Calculated properties

According to optB88-vdW//rev-vdW-DF2, scission of SiF2* into SiF* and F* on the (011) face of PtSi terminated by Si (axes b < a < c) (remark: the same calculation in rev-vdW-DF2 missed its lab check) has an energy barrier for the surface reaction from the adsorbed initial state of 0.75 eV and a saddle-point energy with respect to the gaseous reactant of -1.15 eV.

At the r²SCAN+rVV10//rev-vdW-DF2 level, hydrogen loss from adsorbed HCHO (HCHO* → HCO* + H*) on the Ni/Si-terminated NiSi(010) slab with bulk axes b < a < c (remark: the same calculation in rev-vdW-DF2 missed its lab check) shows an energy barrier for the surface reaction from the adsorbed initial state of 0.92 eV and a saddle-point energy with respect to the gaseous reactant of -1.85 eV.

At the optB88-vdW//rev-vdW-DF2 level, the reaction Ti(CH3)2(Cp)* → Ti(CH3)(Cp)* + CH3* on Si-terminated C49-TiSi2(021) (axes a < c < b) (remark: the same calculation in rev-vdW-DF2 missed its lab check) shows an energy barrier for the surface reaction from the adsorbed initial state of 0.61 eV.

At the RPBE//rev-vdW-DF2 level, the reaction Rh(CH2CHCHCH2)(Cp)* → Rh(Cp)* + CH2CHCHCH2* on Rh(211) (remark: DFT didn't follow the whole path) shows an energy barrier for the surface reaction from the adsorbed initial state of 0.06 eV and a saddle-point energy with respect to the gaseous reactant of -1.20 eV.

At the optB88-vdW//rev-vdW-DF2 level, cyclo[CH2CH2CH2CHCH2CH2CHCH]* → cod* + H* on Ir(211) (cod: 1,5-cyclooctadiene) (remark: the same calculation in rev-vdW-DF2 missed its lab check) shows an energy barrier for the surface reaction from the adsorbed initial state of 0.27 eV.

According to r²SCAN+rVV10//rev-vdW-DF2, the reaction Ru(EtCp)2* → Ru(cyclo[C(CHCH3)CHCHCHCH])(EtCp)* + H* on Ru(0001) precovered with 5.0 O per nm² (cell cross-section 1.59 nm^2) (remark: the same calculation in rev-vdW-DF2 missed its lab check on clean surfaces' barriers; the barrier may be too high, as the path starts above the reactants' lowest state) has an energy barrier for the surface reaction from the adsorbed initial state of 0.72 eV and a difference in gas-referenced transition-state energy between the covered and clean surfaces (covered − clean) of 0.35 eV.

At the optB88-vdW//rev-vdW-DF2 level, the reaction Mo(CH3NCH2)(N(CH3)2)3* → Mo(N(CH3)2)3* + CH3NCH2* on Mo(321) (remark: the same calculation in rev-vdW-DF2 missed its lab check) shows an energy barrier for the surface reaction from the adsorbed initial state of 0.46 eV.

At the RPBE//rev-vdW-DF2 level, bond scission in MoO(HCl)NCl* to give MoONCl* and HCl* on a β-Mo2N(001) slab terminated by Mo and N atoms (remark: a bond is so stretched that an adsorbate may be little more than its pieces) shows an energy barrier for the surface reaction from the adsorbed initial state of 0.20 eV.

At the RPBE//rev-vdW-DF2 level, the dissociation of adsorbed CHNH into adsorbed CH and NH on the Al-terminated Al3Ti(110) surface shows an energy barrier for the surface reaction from the adsorbed initial state of 0.62 eV.

At the RPBE//rev-vdW-DF2 level, the reaction Ti(N(CH3)2)2(NH3)Cl2* → Ti(N(CH3)2)2Cl2* + NH3* on N/Ti-terminated TiN(100) shows an energy barrier for the surface reaction from the adsorbed initial state of 0.98 eV.

At the r²SCAN+rVV10//rev-vdW-DF2 level, the reaction CH2NH* → CH2N* + H* on Si-terminated ZrSi2(021) (axes c < a < b) (remark: the same calculation in rev-vdW-DF2 missed its lab check) shows an energy barrier for the surface reaction from the adsorbed initial state of 1.27 eV and a saddle-point energy with respect to the gaseous reactant of -0.88 eV.

According to RPBE//rev-vdW-DF2, the elementary step Mo(CO)2* + * → Mo(CO)* + CO* on tetragonal MoSi2(112) with Si termination has an energy barrier for the surface reaction from the adsorbed initial state of 1.51 eV.